First-principles data

Calculations on pyrochlore La2Ti2O7 in Fd-3m (+1% biaxial strain in the (001) plane) with PBE yield a mean electron effective mass of 0.94 electron masses.

With PBEsol, we obtain for CSn₃O₈ in R3m, #160 a mean electron effective mass of 0.34 electron masses.

Calculations on MgCd₂ZnS₄ in I4̄, #82 with PBE yield a mean electron effective mass of 0.18 electron masses.

Calculations on ordered Mg₀.₅Zn₀.₅O in P3m1, #156 ((0001)-plane biaxial strain: +0.5%) with PW91 yield a mean electron effective mass of 0.26 electron masses.

With PBE+D3(BJ), we obtain for CdI2-type magnesium iodide a mean electron effective mass of 0.47 electron masses.

With PBE, we obtain for AgAlAs2P2 in C2 a mean electron effective mass of 0.25 electron masses.

With PBEsol, we obtain for ordered Mg₀.₅Zn₀.₅Se in Cm, #8 a mean electron effective mass of 0.14 electron masses.

With LDA, we obtain for Rb₂SrPbBr₆ in P2₁/c, #14 (-3.6% uniaxial deformation along [100]) a mean electron effective mass of 0.36 electron masses.

With rev-vdW-DF2, we obtain for ordered HfS₁.₇₅Se₀.₂₅ in P3m1, #156 a mean electron effective mass of 0.60 electron masses.

With PBE, we obtain for InP₂N₃ in Cm, #8 a mean electron effective mass of 0.28 electron masses.

With vdW-DF-cx, we obtain for KLiTaNbO₆ in R3, #146 a mean electron effective mass of 1.84 electron masses.

Calculations on magnesium metasilicate ilmenite ((0001)-plane biaxial strain: -1%) with PBEsol yield a mean electron effective mass of 0.39 electron masses.

Calculations on CdHgCl₂Br₂ in P2₁/m, #11 with vdW-DF2 yield a mean electron effective mass of 0.34 electron masses.

With PBEsol, we obtain for Li₄ZrTiSi₂O₁₀ in P4mm, #99 a mean electron effective mass of 1.87 electron masses.

With PBE, we obtain for Sc₂InAl₂N₅ in R3̄m, #166 (under +1.5% shear between [112̄0] and [11̄00]) (remark: doubtful) a mean electron effective mass of 0.41 electron masses.

Calculations on phosgenite-type Pb₂CO₃Br₂ (under an applied pressure of 7.5 GPa) with WC yield a mean electron effective mass of 0.52 electron masses.